Ir<sub>3</sub>Ni<sub>2</sub>Tb (21-31) (space group P6/mmm), ISPIN = 1 / r2SCAN / vacuum work function 4.54 eV
NaSb<sub>3</sub>O<sub>4</sub>Br<sub>2</sub> (space group Amm2) / r2SCAN+rVV10 / κ<sub>lat</sub> along the a axis at 300 K from the phonon Boltzmann equation in r2SCAN 3.47 W/mK / b-axis lattice thermal conductivity at 300 K from the Boltzmann transport equation with r2SCAN 3.59 W/mK / lattice thermal conductivity κ<sub>L</sub> in the c direction at 300 K from the phonon BTE with the r2SCAN functional 1.32 W/mK / phonon mean free path at 50% cumulative lattice thermal conductivity at 300 K (BTE, r2SCAN) 18.0 nm / r2SCAN-BTE orientationally averaged lattice thermal conductivity at 300 K in the isotopically pure limit 2.80 W/mK / τ<sub>4ph</sub>⁻¹/τ<sub>tot</sub>⁻¹ for heat-carrying modes (r2SCAN-BTE, T = 300 K) 9.9 %
Tb2CoGa8 (space group P4/mmm, #123) / r2SCAN, with independent particles / thin-film extinction coefficient (k) at λ = 193 nm 2.39 / film refractive index at 193 nm 1.25
Mn3O4 (space group I41/amd), temperature: 300 / Boltzmann equation in PET-OMat, on a structure that the potential relaxed and DFT didn't (remark: without scattering by spins) / b-axis lattice thermal conductivity at 300 K (machine-learned interatomic potential, phonon BTE) 14.29 W/mK / c-axis κ<sub>lat</sub> at 300 K from Boltzmann transport with a machine-learned force field 7.56 W/mK [measured: thermal conductivity = 7.23 W/(m K) (ceramic, 310.9 K, bulk density 4.21 g/cm3, not fully dense)]
RaF2 (space group Fm-3m) / harmonic phonons in HSE06 (as a correction to r2SCAN's) / average phonon frequency (HSE06) 159 cm⁻¹ / E<sub>ZPE</sub> from HSE06 phonons 29.5 meV atom⁻¹ / ω<sub>min</sub> of primitive-cell-doubling phonons (HSE06, negative if imaginary) 50.6 cm⁻¹ / upper limit of the phonon spectrum calculated with HSE06 306 cm⁻¹
VMgO<sub>3</sub> (space group Cmcm) / r2SCAN+U / phonon mean free path at 50% cumulative lattice thermal conductivity at 300 K (BTE, r2SCAN+U) 66.2 nm / four-phonon scattering fraction for heat-carrying modes at 300 K from the Boltzmann transport equation with r2SCAN+U 21.9 % / enhancement of lattice thermal conductivity by isotopic purification at 300 K (r2SCAN+U) 0.62 %
pyrochlore yttrium digermanate (space group Fd-3m) / r2SCAN / formation energy -2.85 eV/atom
BeCaO<sub>2</sub> (space group P3<sub>1</sub>21) / r2SCAN / r2SCAN-BTE phonon thermal conductivity at 300 K, maximised over all directions 10.59 W/mK